Computed values

* V3MnIr4 in Cmmm, Ni substituting for Ir (site 2 of 2), 1 in 16: PBEsol lattice parameter a 7.249 angstrom, lattice parameter b 7.638 angstrom, unit-cell parameter c 3.797 angstrom, ⟨d⟩ from the doped site to its 12 NNs 2.619 angstrom, ΔV_atom/V_atom -0.886 %
* triclinic PdAu2In4 in P-1: PBEsol lattice parameter a 3.650 angstrom, lattice parameter b 7.160 angstrom, unit-cell parameter c 6.695 angstrom, volumetric mass density 10.72 g/cm³, mean distance to the closest neighbouring atom 2.736 angstrom, average distance between In and its 5 nearest neighbours 2.792 angstrom
* Zr2SSe3, P on the Se site (site 3 of 3) in a sheet, 1/18 substitution: r2SCAN lattice parameter a 3.763 angstrom, lattice parameter b 6.517 angstrom, height difference Δz between the highest and lowest atoms 3.206 angstrom, ⟨d⟩ from the doped site to its 3 NNs 2.549 angstrom, relative change in area per atom -0.913 %
* monoclinic Sr10Si10O in C2/m: r2SCAN lattice parameter a 18.52 angstrom, lattice parameter b 12.87 angstrom, unit-cell parameter c 4.839 angstrom
* tetragonal SrCuO2, Sn on the Cu site, 1/8 substitution: r2SCAN lattice parameter a 3.976 angstrom, unit-cell parameter c 3.415 angstrom, ⟨d⟩ from the doped site to its 4 NNs 2.034 angstrom, ΔV_atom/V_atom 2.652 %
* rhombohedral HgGa4Sb4Se in R3m, Zn on the Ga site (site 4 of 4), 1/16 substitution: r2SCAN lattice parameter a 4.329 angstrom, unit-cell parameter c 53.34 angstrom, ⟨d⟩ from the doped site to its 4 NNs 2.619 angstrom, ΔV_atom/V_atom -0.313 %
* YPd4Au3 in Pmma: PBEsol lattice parameter a 9.237 angstrom, lattice parameter b 5.944 angstrom, unit-cell parameter c 4.841 angstrom
* monoclinic Sn5Ge2Si5 in Pm, Al on the Si site (site 4 of 5), Al doping level: 10%: r2SCAN lattice parameter a 7.292 angstrom, lattice parameter b 4.184 angstrom, unit-cell parameter c 10.47 angstrom, ⟨d⟩ from the doped site to its 4 NNs 2.565 angstrom, ΔV_atom/V_atom 0.608 %
* SiGe in P4122: r2SCAN lattice parameter a 5.550 angstrom, unit-cell parameter c 5.547 angstrom
* monoclinic Mo3VS4Te4 in Pm, Cl on the Te site (site 3 of 4), 1/8 substitution: r²SCAN+D3(BJ) lattice parameter a 5.776 angstrom, lattice parameter b 3.326 angstrom, unit-cell parameter c 13.00 angstrom, ⟨d⟩ from the doped site to its 3 NNs 2.471 angstrom, ΔV_atom/V_atom -2.522 %
* orthorhombic Ga5AlP5Sb in Pmm2, Sn on the P site (site 2 of 5), 1/20 substitution: r2SCAN lattice parameter a 3.946 angstrom, lattice parameter b 3.939 angstrom, unit-cell parameter c 16.93 angstrom, ⟨d⟩ from the doped site to its 4 NNs 2.559 angstrom, ΔV_atom/V_atom 1.483 %
* trigonal Zr6N in P-31m: r2SCAN lattice parameter a 5.684 angstrom, unit-cell parameter c 5.182 angstrom, volumetric mass density 6.428 g/cm³, mean distance to the closest neighbouring atom 2.258 angstrom, ⟨dNN⟩ for Zr 2.258 angstrom
* La2IrPt3Ga4 in C222, In substituting for Ga (site 3 of 3), 1 in 12: r2SCAN lattice parameter a 6.107 angstrom, lattice parameter b 6.110 angstrom, unit-cell parameter c 10.48 angstrom, ⟨d⟩ from the doped site to its 5 NNs 2.663 angstrom, ΔV_atom/V_atom 1.517 %
* cubic TiRuFeAl in F-43m, Cu on the Ru site, 1/8 substitution: PBEsol lattice parameter a 5.902 angstrom, ⟨d⟩ from the doped site to its 8 NNs 2.580 angstrom, ΔV_atom/V_atom -0.425 %
* tetragonal LaAg2Si2 in I4/mmm, Ga on the Si site, 1/10 substitution: r2SCAN lattice parameter a 4.314 angstrom, unit-cell parameter c 10.68 angstrom, ⟨d⟩ from the doped site to its 5 NNs 2.596 angstrom, ΔV_atom/V_atom 0.500 %
* Sn2Ge7Si7 in Pm, Al substituting for Sn (next to 3 Ge and 1 Si), 1 in 4: r2SCAN lattice parameter a 6.933 angstrom, lattice parameter b 3.942 angstrom, unit-cell parameter c 13.22 angstrom, ⟨d⟩ from the doped site to its 4 NNs 2.461 angstrom, ΔV_atom/V_atom -1.306 %
* hexagonal Zr5AgIn3 in P63/mcm: r2SCAN lattice parameter a 8.754 angstrom, unit-cell parameter c 5.952 angstrom
* tetragonal TaPd6Al in P4/mmm, Ag on the Pd site (next to 4 Al and 8 Pd), 1/24 substitution: r2SCAN lattice parameter a 3.922 angstrom, unit-cell parameter c 7.760 angstrom, ⟨d⟩ from the doped site to its 12 NNs 2.802 angstrom, ΔV_atom/V_atom 0.476 %
* AlB2-type vanadium diboride, N on the B site, 1/16 substitution: r2SCAN lattice parameter a 2.963 angstrom, unit-cell parameter c 3.085 angstrom, ⟨d⟩ from the doped site to its 3 NNs 1.636 angstrom, ΔV_atom/V_atom 0.838 %
* tetragonal Co4Pt5Cu in P4/mmm: r2SCAN lattice parameter a 2.692 angstrom, unit-cell parameter c 18.45 angstrom, volumetric mass density 15.83 g/cm³, mean distance to the closest neighbouring atom 2.639 angstrom, smallest interatomic separation 2.617 angstrom
* cubic CoCuAl in F-43m, Li on the Cu site, 1/16 substitution: r2SCAN lattice parameter a 5.583 angstrom, ⟨d⟩ from the doped site to its 8 NNs 2.404 angstrom, ΔV_atom/V_atom 5.722 %
* Cu2CdGeSe4 in Pc: r2SCAN lattice parameter a 6.635 angstrom, lattice parameter b 6.987 angstrom, unit-cell parameter c 10.38 angstrom
* HfZrSn2Se8 in P-3m1, P substituting for Se (site 2 of 4), 1 in 24: r²SCAN+D3(BJ) lattice parameter a 3.787 angstrom, unit-cell parameter c 24.69 angstrom, ⟨d⟩ from the doped site to its 3 NNs 2.599 angstrom, ΔV_atom/V_atom -0.992 %
* BaHfAs2 in P63/mmc: r2SCAN lattice parameter a 4.064 angstrom, unit-cell parameter c 14.77 angstrom, volumetric mass density 7.323 g/cm³, mean distance to the closest neighbouring atom 2.882 angstrom, smallest interatomic separation 2.763 angstrom
* orthorhombic lithium manganese phosphate in Cmcm, Al on the Mn site, 1/4 substitution: PBEsol (remark: not the ground state) lattice parameter a 5.517 angstrom, lattice parameter b 8.309 angstrom, unit-cell parameter c 6.117 angstrom, ⟨d⟩ from the doped site to its 6 NNs 1.976 angstrom, ΔV_atom/V_atom -3.184 %
* orthorhombic SnGeTe3 in Ima2, In on the Sn site, 1/6 substitution: PBEsol lattice parameter a 4.141 angstrom, lattice parameter b 12.53 angstrom, unit-cell parameter c 12.00 angstrom, ⟨d⟩ from the doped site to its 6 NNs 3.046 angstrom, ΔV_atom/V_atom 0.335 %
* monoclinic scandium vanadate in C2/c: HSE06 lattice parameter a 4.837 angstrom, unit-cell parameter c 10.64 angstrom
* hexagonal CaInGe in P63/mmc: r2SCAN lattice parameter a 4.460 angstrom, unit-cell parameter c 17.64 angstrom
* hexagonal HfZrPd4In2 in P-6m2: r2SCAN lattice parameter a 4.485 angstrom, unit-cell parameter c 8.475 angstrom, volumetric mass density 10.41 g/cm³, mean distance to the closest neighbouring atom 2.740 angstrom, smallest interatomic separation 2.694 angstrom
* RbNa2SbO4 in I222: r2SCAN lattice parameter a 5.952 angstrom, lattice parameter b 5.952 angstrom, unit-cell parameter c 7.644 angstrom, volumetric mass density 3.890 g/cm³, mean distance to the closest neighbouring atom 2.123 angstrom, average distance between Sb and its 4 nearest neighbours 1.893 angstrom
* tetragonal lead titanate, Si on the O site (1-fold site), 1/18 substitution: HSE06 lattice parameter a 3.804 angstrom, unit-cell parameter c 5.017 angstrom, ⟨dNN⟩ at the dopant site 2.418 angstrom, ΔV_atom/V_atom 6.963 %
* rhombohedral Sc2SiTe in R-3m: r2SCAN lattice parameter a 3.996 angstrom, unit-cell parameter c 20.11 angstrom